We ran r²SCAN+U on BaLa$_{2}$TiO$_{5}$ (barium lanthanum titanium oxide) (space group Immm) and found that its Ba 5d projected DOS at the Fermi level (states/eV per Ba atom) is 0.079, its La 5d projected DOS at the Fermi level (states/eV per La atom) is 0.046, its La 4f projected DOS at the Fermi level (states/eV per La atom) is 0.013, its Ti 3d projected DOS at the Fermi level (states/eV per Ti atom) is 0.030 and its O 2p projected DOS at the Fermi level (states/eV per O atom) is 0.004. We ran r2SCAN on the Zn-In-Ga compound Zn$_{2}$In$_{3}$Ga$_{4}$ (space group C2/m) and found that its L* is 95, its color coordinate a* is 0.00, its CIELAB b* is 0.00 and its chroma C* is 0.00. When vacancy-ordered double perovskite SnCs$_{2}$Br$_{6}$ (space group Fm$\bar{3}$m) is calculated with r²SCAN+rVV10, the ΔE(VB1–VB2) is 0.00 eV. When Sc$_{4}$Ge$_{2}$O (space group I4/mmm) is calculated with r2SCAN, the ε$_{2}$^inter(0.5 eV) is 41, the ε$_{2}$^inter(0.75 eV) is 20, the ε$_{2}$^inter(1 eV) is 13, the ε$_{2}$^inter(1.25 eV) is 14, the ε$_{2}$^inter(1.5 eV) is 13 and the ε$_{2}$^inter(2 eV) is 14.